When the (110) surface of FeNi2Zn [Pmmm] (4.1 Å film) is calculated with MACE-MPA-0 (machine-learned potential), the surface energy per unit area is 1.49 J m-2.

When a two-dimensional crystal of Bi$_2$SeTe$_2$ [R3m, #160] (layer count 1) is calculated with HSE06 (remark: doubtful), the electron affinity (EA) is 4.66 eV.

When AlCuRhNi [Pmm2, #25] is calculated with PBEsol, the average nearest-neighbor distance around Rh (CN = 12) is 2.597 Å.

When a two-dimensional crystal of CdI2-type MgI$_2$ (layer count 1) is calculated with r2SCAN+D3(BJ), the ionization potential is 6.67 eV.

When the (11-20) surface of PdPtTe2 [R3m] (6.0 Å film) is calculated with PET-MAD-S 1.6 (machine-learned potential), the surface energy per unit area is 0.51 J m-2.

When Cd-site Ga (site 2 of 3) in Cd$_3$Mg$_2$Te$_5$ [Cm, #8] (1 in every 9 substituted) is calculated with PBEsol (remark: doubtful), the net spin magnetization integrated over the cell is 0.267 Bohr magnetons and the largest local magnetic moment (spin contribution) is 0.051 Bohr magnetons.

When S-site Cl (site 1 of 5) in a sheet of Sn$_4$TiS$_{10}$ (5% Cl doping) is calculated with PBEsol, the geometric thickness (center to center of the outermost atoms) is 3.058 Å, the ⟨d⟩ from the doped site to its 3 NNs is 2.665 Å and the areal strain based on area per atom is 1.076 %.

We ran PET-OMat-S (machine-learned potential) on Mn-site Ti in Pd$_2$Mn [Pnma, #62] (1 in every 8 substituted) and found that its substitution energy E$_{sub}$ is -1.38 eV.